{"compound": "ZrN", "space_group": "Fm-3m", "system": "randomly placed Si atoms on Zr sites, 5.8 per 100 lattice sites, or 12% of the Zr sites", "method": "r²SCAN on PBEsol geometries", "approx. Zr share of PDOS(E_F) [%]": 80, "approx. N share of PDOS(E_F) [%]": 17, "approx. Si share of PDOS(E_F) [%]": 3}
{"compound": "a-VSi2", "system": "melt-quench structure, spins initialised parallel", "method": "PBEsol", "remark": "not fully relaxed; a learned potential made the glass", "estimated proportion of the projected density of states (PDOS) at E_F due to V [%]": 87, "estimated proportion of the projected density of states (PDOS) at E_F due to Si [%]": 13}
{"compound": "CuAl2", "space_group": "I4/mcm", "system": "randomly placed Ni atoms on Cu sites, 24.8 per 100 lattice sites, or 74% of the Cu sites", "method": "r²SCAN on PBEsol geometries", "approx. Cu share of PDOS(E_F) [%]": 10, "approx. Al share of PDOS(E_F) [%]": 35, "approx. Ni share of PDOS(E_F) [%]": 56}
{"compound": "a-Ru60Mo15N25", "system": "formed by rapid cooling of the melt", "method": "r²SCAN on PBEsol geometries", "remark": "a learned potential made the glass", "estimated proportion of the projected density of states (PDOS) at E_F due to Ru [%]": 82, "estimated proportion of the projected density of states (PDOS) at E_F due to Mo [%]": 14, "estimated proportion of the projected density of states (PDOS) at E_F due to N [%]": 4}
{"compound": "a-Ru65Ti35", "system": "formed by rapid cooling of the melt", "method": "r²SCAN on PBEsol geometries", "remark": "one sample is partly crystalline; a learned potential made the glass", "estimated proportion of the projected density of states (PDOS) at E_F due to Ru [%]": 75, "estimated proportion of the projected density of states (PDOS) at E_F due to Ti [%]": 25}
{"compound": "a-Ru60Al15N25", "system": "formed by rapid cooling of the melt", "method": "r²SCAN on PBEsol geometries", "remark": "its elements have begun to separate, so it may depend on the cell's size; a learned potential made the glass", "estimated proportion of the projected density of states (PDOS) at E_F due to Ru [%]": 95, "estimated proportion of the projected density of states (PDOS) at E_F due to Al [%]": 0.0, "estimated proportion of the projected density of states (PDOS) at E_F due to N [%]": 4}
{"compound": "hafnium(III) nitride", "space_group": "Fm-3m, No. 225", "system": "Ru randomly substituted for Hf, 6% of Hf sites, equivalent to 2.9 per 100 total lattice sites", "method": "r²SCAN on PBEsol geometries", "remark": "many defects may have changed form on relaxing", "approx. Hf share of PDOS(E_F) [%]": 72, "approx. N share of PDOS(E_F) [%]": 17, "approx. Ru share of PDOS(E_F) [%]": 11}
{"compound": "Al", "space_group": "Fm-3m", "system": "randomly placed S atoms on Al sites, 5.8 per 100 lattice sites", "method": "r²SCAN on PBEsol geometries", "remark": "many defects may have changed form on relaxing", "approx. Al share of PDOS(E_F) [%]": 91, "approx. S share of PDOS(E_F) [%]": 9}
{"compound": "a-W60Si15N25", "system": "formed by rapid cooling of the melt", "method": "r²SCAN on PBEsol geometries", "remark": "a learned potential made the glass", "estimated proportion of the projected density of states (PDOS) at E_F due to W [%]": 92, "estimated proportion of the projected density of states (PDOS) at E_F due to Si [%]": 2, "estimated proportion of the projected density of states (PDOS) at E_F due to N [%]": 5}
{"compound": "ZrSi2", "space_group": "Cmcm", "system": "randomly placed interstitial N atoms, 5.9 per 100 lattice sites", "method": "r²SCAN on PBEsol geometries", "remark": "the interstitials may not be on their most stable site", "approx. Zr share of PDOS(E_F) [%]": 62, "approx. Si share of PDOS(E_F) [%]": 34, "approx. N share of PDOS(E_F) [%]": 4}
{"compound": "cobalt disilicide", "space_group": "Fm-3m, No. 225", "system": "random distribution of interstitial carbon, 2.9 defects/100 lattice sites, MLIP-chosen starting site", "method": "r²SCAN on PBEsol geometries", "remark": "the interstitials may not be on their most stable site; not fully relaxed", "approx. Co share of PDOS(E_F) [%]": 77, "approx. Si share of PDOS(E_F) [%]": 21, "approx. C share of PDOS(E_F) [%]": 1}
{"compound": "Rh", "space_group": "Fm-3m", "system": "randomly placed Ir atoms on Rh sites, 25.0 per 100 lattice sites", "method": "r²SCAN on PBEsol geometries", "approx. Rh share of PDOS(E_F) [%]": 79, "approx. Ir share of PDOS(E_F) [%]": 21}
{"compound": "wolfram", "space_group": "Im-3m, No. 229", "system": "Ta randomly substituted for W, defect-to-lattice-site ratio 12.0:100", "method": "r²SCAN on PBEsol geometries", "approx. W share of PDOS(E_F) [%]": 87, "approx. Ta share of PDOS(E_F) [%]": 13}
{"compound": "a-W72N18O10", "system": "formed by rapid cooling of the melt", "method": "r²SCAN on PBEsol geometries", "remark": "a learned potential made the glass", "estimated proportion of the projected density of states (PDOS) at E_F due to W [%]": 95, "estimated proportion of the projected density of states (PDOS) at E_F due to N [%]": 3, "estimated proportion of the projected density of states (PDOS) at E_F due to O [%]": 2}
{"compound": "titanium(III) nitride", "space_group": "Fm-3m, No. 225", "system": "F randomly substituted for N, 6% of N sites, equivalent to 2.9 per 100 total lattice sites", "method": "r²SCAN on PBEsol geometries", "approx. Ti share of PDOS(E_F) [%]": 90, "approx. N share of PDOS(E_F) [%]": 9, "approx. F share of PDOS(E_F) [%]": 0.0}